First-principles data

[detailed balance with unit sticking on optB88-vdW//rev-vdW-DF2] SiO adsorbed on Mo(111) (remark: the same calculation in rev-vdW-DF2 missed its lab check on binding energies): log10 of the desorption rate constant in s⁻¹ (200 °C) = -25.1, log10 of the desorption rate constant in s⁻¹ (300 °C) = -17.9, log10 of the desorption rate constant in s⁻¹ (400 °C) = -12.9